Calculated properties

Q: What does HSE06 give for monoclinic Pb₃Sn₂S₃Te₂ in Cm?
A: The computed largest energy gap near the Fermi level is 0.907 eV and the computed HOMO-LUMO gap is 0.907 eV.

Task: estimate the PBE0 result for Sn substituting for Pb in NaAuPbTe2 in P-1 (1 in 6).
Answer: computed largest energy gap near the Fermi level 1.991 eV and computed HOMO-LUMO gap 1.991 eV

Q: What does r²SCAN+D3(BJ) give for antifluorite magnesium methanide?
A: The computed largest energy gap near the Fermi level is 1.114 eV and the computed HOMO-LUMO gap is 1.114 eV.

Measurements on undoped AlN (hexagonal) find a band gap of 6.2 eV (300 K, direct).
Task: estimate the evGW@r²SCAN result for a scandium substitutional on aluminum (Sc_{Al}) in tetragonal AlN (aluminium nitride) in P4₂/mnm (1-in-32 replacement).
Answer: computed largest energy gap near the Fermi level 5.992 eV and computed HOMO-LUMO gap 5.992 eV

Task: estimate the HSE06 result for a vanadium substitutional on hafnium in monoclinic NaBiHf₂O₆ in C2/m (1-in-6 replacement).
Answer: computed largest energy gap near the Fermi level 3.602 eV, computed HOMO-LUMO gap 3.602 eV and net μ_spin per cell 1 Bohr magnetons

Task: estimate the HSE06 result for a neutral aluminum-on-boron antisite defect (Al_{B}) in monoclinic GaAlBN₃ in Cc (36-atom simulation cell).
Answer: computed largest energy gap near the Fermi level 5.380 eV and computed HOMO-LUMO gap 5.380 eV

Task: estimate the BEEF-vdW result for hexagonal MgGd₃AlS₇ in P6₃.
Answer: computed largest energy gap near the Fermi level 1.389 eV and computed HOMO-LUMO gap 1.389 eV

Q: What does mBEEF give for triclinic CuHgF₅ in P1̄?
A: The computed largest energy gap near the Fermi level is 1.772 eV and the computed HOMO-LUMO gap is 0.690 eV.

Experimentally, undoped MgSe (zincblende, F-43m) has a band gap of 4.0 eV.
Q: What does HSE06 give for Bi substituting for Mg in wurtzite MgSe in P63mc (1 in 24)?
A: The computed largest energy gap near the Fermi level is 1.508 eV, the computed HOMO-LUMO gap is 1.255 eV, the net μ_spin per cell is 1 Bohr magnetons and the maximum local spin moment is 0.374 Bohr magnetons.

Q: What does HSE06 give for triclinic CsP₂H₃O₆ in P1̄?
A: The computed largest energy gap near the Fermi level is 7.084 eV and the computed HOMO-LUMO gap is 7.084 eV.

Q: What does r²SCAN+rVV10 give for a vanadium substitutional on niobium in tetragonal Nb₂Co₂GaSb in I4̄2d (1-in-8 replacement)?
A: The computed largest energy gap near the Fermi level is 0.869 eV and the computed HOMO-LUMO gap is 0.869 eV.

Q: What does r²SCAN+D3(BJ) give for Nb substituting for Mo in Rb2MoO2S2 in C2/c (1 in 4)?
A: The computed largest energy gap near the Fermi level is 1.914 eV and the computed HOMO-LUMO gap is 0.344 eV.

In experiments on ZnTa2O6 (Pbcn), the band gap is 4.36 eV.
Task: estimate the DD-r²SCANH result for ZnTa2O6 in P42/mnm.
Answer: computed largest energy gap near the Fermi level 5.116 eV and computed HOMO-LUMO gap 5.116 eV

Q: What does HSE06 give for orthorhombic In₅Ga₂P₅As₂ in Imm2?
A: The computed largest energy gap near the Fermi level is 1.107 eV and the computed HOMO-LUMO gap is 1.107 eV.

Task: estimate the HSE06 result for a magnesium substitutional on lead (Mg_{Pb}) in tetragonal PbSe₂ (lead diselenide) in I4/mcm (1-in-8 replacement).
Answer: computed largest energy gap near the Fermi level 0.487 eV and computed HOMO-LUMO gap 0.487 eV

Task: estimate the DD-r²SCANH result for orthorhombic Mg₂BiAsO₆ in Cmcm.
Answer: computed largest energy gap near the Fermi level 6.172 eV and computed HOMO-LUMO gap 6.172 eV